Formula, Symmetry, Functional, Surface energy [J/m2]
CaCd2Si2I6F8 (01-11), P-3, DFT (r2SCAN), 0.06
Zr4MoC4N (21-30), P63/mmc, DFT (r2SCAN), 2.63